{"compound": "Th2Rh", "space_group": "#140", "method": "r²SCAN", "cell volume per atom [A^3/atom]": 26}
{"compound": "BeAl2Te4", "space_group": "#121", "method": "HSE06+D3", "cell volume per atom [A^3/atom]": 28}